Computed values

orthorhombic Si2CN4 (Aea2, orthorhombic), +1% biaxial strain in the (001) plane, other dimensions held / HSE06 / calculated smallest direct gap 5.842 eV
half-Heusler HfPdSn (F-43m), at 0.5 GPa / r2SCANh / calculated smallest direct gap 2.002 eV
monoclinic LuCuSnS3 (P21/m, monoclinic) / HSEsol / calculated smallest direct gap 2.342 eV
tetragonal Fr2KSbH2F4 (I4/mmm, tetragonal) / r2SCAN / calculated smallest direct gap 2.474 eV
trigonal ScGaN2 (P3m1, trigonal), -4.5% uniaxial strain along [1-100], other dimensions held / DD-r2SCANH / calculated smallest direct gap 3.900 eV
trigonal Zn2SCl2 (P-3m1, trigonal) / HSE06+D3 / calculated smallest direct gap 3.306 eV
cubic boron arsenide / HSE06 / calculated smallest direct gap 4.124 eV; vs expt.: smallest direct gap = 4.12 eV (298 K, ellipsometry)
monoclinic KPS (P21/m, monoclinic) / PBE0 / calculated smallest direct gap 1.948 eV
La3As2P (P-3m1) / r2SCAN (remark: doubtful: the gap is so narrow that the bands may be crossed or inverted) / calculated smallest direct gap 0.379 eV
rhombohedral K2PbSe2O8 (R-3m, rhombohedral), -0.8% biaxial strain in the (11-20) plane / MVS / calculated smallest direct gap 4.889 eV
monoclinic Ag2CdGeSe2Te2 (C2, monoclinic), -0.5% uniaxial strain along [010] / HSE06 / calculated smallest direct gap 0.724 eV
3R-copper indium oxide, +1.2% shear strain between [0001] and [1-100] / PBE0 / calculated smallest direct gap 3.399 eV / energy relative to the unstrained cell 0.117 meV/atom / shear stress 0.228 GPa
rhombohedral yttrium orthoaluminate (R-3c, rhombohedral), +2.4% biaxial strain in the (0001) plane, other dimensions held / r2SCAN / calculated smallest direct gap 5.452 eV
tetragonal BeCdPb2P4 (I-4, tetragonal), on the lattice of BeCdSn2P4 / PBE0 / calculated smallest direct gap 1.256 eV
orthorhombic InGa2AlAs4 (Amm2, orthorhombic), -3% uniaxial strain along [100], other dimensions held / HSE06 / calculated smallest direct gap 1.143 eV / energy relative to the unstrained cell 9.298 meV/atom / uniaxial stress, positive in tension -4.194 GPa
rhombohedral ScZnAlO4 (R3m, rhombohedral), +2.4% uniaxial strain along [0001], other dimensions held / DD-RSH-CAM / calculated smallest direct gap 6.405 eV